First-principles data

Crystal	Symmetry	Case	Theory	Remark	Result
eta-O3U	-	Nb_U center, 1/8 substitution	r2SCAN	-	net magnetic moment of the simulation cell (spin only) 1 Bohr magnetons; maximum local spin moment 0.759 Bohr magnetons
monoclinic Cs2PbTe2	C2/c	P_Te center, 1/12 substitution	r2SCAN+rVV10	-	net magnetic moment of the simulation cell (spin only) 1 Bohr magnetons; maximum local spin moment 0.212 Bohr magnetons
monoclinic C5Ta2Zr3 (100)	C2/m	9.3 Å slab	HSEsol	-	electronic density of states near the Fermi level (within about 0.2 eV) 0.345 states/eV per atom
tetragonal Hf3Te2	I4/mmm	-	r2SCAN+D3(BJ)	-	electronic density of states near the Fermi level (within about 0.4 eV) 0.514 states/eV per atom
orthorhombic Ir2Pt	Cmcm	Ni_Pt center, 1/12 substitution	HSE06	-	electronic density of states near the Fermi level (within about 0.4 eV) 0.844 states/eV per atom
monoclinic PdS4Sn	C2/m	P_S center (next to 1 Pd and 2 Sn), 1/36 substitution	r2SCAN+rVV10	doubtful: the moment doesn't fit the electron count, so bands are partly filled on this k-mesh	net magnetic moment of the simulation cell (spin only) 0.750 Bohr magnetons; maximum local spin moment 0.263 Bohr magnetons
trigonal Mg3RuZn8	P3m1	neutral V_Mg center (next to 4 Mg and 12 Zn), 36-atom host supercell	PBEsol	-	electronic density of states near the Fermi level (within about 0.4 eV) 0.277 states/eV per atom
tetragonal Al4Cr2Zr	I4/mmm	neutral Zr_Al center, 28-atom host supercell	r2SCAN	-	electronic density of states near the Fermi level (within about 0.4 eV) 0.663 states/eV per atom
monoclinic BiSe2	C2/m	-	HSE06+D3	-	calculated direct band gap 1.368 eV
tetragonal C2HfN2Ti3 (110)	P4mm	8.7 Å slab	r2SCAN+SOC	doubtful: it includes the strain energy of another functional's geometry	surface energy σ 1.40 J/m2
monoclinic Ag4Cu3 (100)	C2/m	9.4 Å slab	HSEsol	-	electronic density of states near the Fermi level (within about 0.2 eV) 0.235 states/eV per atom
Hf3Zr2N5	Cm	neutral N vacancy (site 3 of 5), 30-atom cell, from the pure elements	TM	doubtful: it includes the strain energy of another functional's geometry	ΔEf 3.56 eV
Y4Sb3Bi	Pm-3m	neutral Bi interstitial, 32-atom cell	r2SCAN	-	maximum change in position of a host atom 2.554 angstrom
triclinic C3Ga2Hf5	P-1	neutral V_Hf center (site 3 of 3), 30-atom host supercell	SOGGA	-	electronic density of states near the Fermi level (within about 0.4 eV) 0.308 states/eV per atom
tetragonal BaGa2Pt2	P4/nmm	neutral V_Ba center, 30-atom host supercell	HSE06	-	electronic density of states near the Fermi level (within about 0.4 eV) 0.428 states/eV per atom
tetragonal CuFePd2	I4/mmm	-	PBEsol	-	electronic density of states near the Fermi level (within about 0.2 eV) 0.467 states/eV per atom; average vF 4.716 10⁵ m/s; spin polarization P close to the Fermi level -44.81 %; Hill shear modulus 75.35 GPa; Young's modulus E in the Hill approximation 199.8 GPa; elastic modulus C11 260.3 GPa